Simulation summary

With RPBE//rev-vdW-DF2, we obtain for the elementary step CH₂CCHC(CH₂)OH* + * → CH₂CCHC(CH₂)O* + H* on Mo(111) an activation barrier relative to the adsorbed reactant of 0.19 eV and an apparent activation barrier, referenced to the gas-phase reactant of -2.02 eV. Calculations on the splitting of Co(CH₂CHCH)(CO)₃* into Co(CO)₃* and CH₂CHCH* on the CoSi₂(111) surface with silicon as the outermost layer with RPBE//rev-vdW-DF2 (remark: further bonds break past the saddle) yield an activation barrier relative to the adsorbed reactant of 0.38 eV.